Simulation summary

At the PET-OMAD-S (machine-learned potential) level, Sr2PdCuAs4 [Amm2] shows an enthalpy of formation of -0.73 eV per atom.
According to MS1, Fe substituting for Ni in HfNiP [P-6m2] (1 in 12) (remark: doubtful: it includes the strain energy of another functional's geometry) has an energy of substitution of 0.96 eV.
At the r²SCAN level, lithium replacing magnesium (4-fold site) in Mg2Ge [P31m, No. 157] (substitution level 1/18) shows an energy of substitution of -0.26 eV.
At the r²SCAN level, a neutral hafnium-site vacancy in ordered Hf0.25Zr0.75Sb0.5P0.5 [P3m1, No. 156] (supercell of 32 atoms) shows an average outward movement of the atoms coordinating the defect site of -0.022 Å and a largest host-atom relaxation distance of 0.060 Å.